Calculated properties

NbO2, neutral oxygen monovacancy in a sheet, under +1% of biaxial strain in its plane, 36-atom cell by r2SCAN (remark: doubtful) => electronic density of states near the Fermi level (within about 0.4 eV) 0.327 states/eV per atom
InGaZnO4 (R3m), neutral indium monovacancy, 28-atom cell by PBEsol => average outward movement of the atoms coordinating the defect site 0.204 Å, maximum host-atom displacement 0.276 Å
MnFeIn4O8 (F-43m) by LDA (remark: not the ground state; doubtful) => electronic density of states near the Fermi level (within about 0.4 eV) 0.251 states/eV per atom, degree of spin polarisation around EF -90.55 %
PbSnS2 (R-3m), (10-10) face, 8.3 Å film by HSE06@PBE => theoretical Eg 0.88 eV; vs experiment: bulk PbSnS2 (Pnma): optical gap 1.05 eV
ScAg2Al (Fm-3m) by PBE => electronic density of states near the Fermi level (within about 0.2 eV) 0.380 states/eV per atom, ⟨vF⟩ 5.969 10⁵ m/s
CaBe2As2 (P-3m1), (11-20) face, 9.5 Å film by HSE06 => ionization energy 4.32 eV
rutile SnO2 (P42/mnm), neutral O interstitial, 24-atom cell by PBE0@PBE => theoretical largest energy gap near the Fermi level 3.469 eV, theoretical E_gap (HOMO-LUMO) 3.469 eV; vs experiment: undoped SnO2 (P42/mnm): band gap 3.5 eV (approximate)
InNbO4 (P2/c), Ti substituting for Nb, 1 in 4 by B3LYP => theoretical E_gap (HOMO-LUMO) 0.000 eV, net spin magnetic moment per cell 1 Bohr magnetons, maximum spin magnetic moment on a single atom 0.182 Bohr magnetons
chalcopyrite CuAlTe2 by revPBE+D3(BJ) (remark: doubtful: it includes the strain energy of another functional's geometry) => formation energy -0.16 eV atom⁻¹
MnCoAl2, (110)-oriented slab, about 8 Å thick, with Ga for the outermost Al by PBEsol => mean nearest-neighbour distance 2.445 Å, thickness between the outermost atoms 6.217 Å, nearest-neighbor distance between a substituted site and the rest of the film 2.427 Å
BaBiO2Cl (Cmcm), (100) face, 11.6 Å film by PBE => ionization energy 5.86 eV
In3Al2P2As3 (Cm), (010) face, 6.2 Å film by r2SCAN => EA 4.63 eV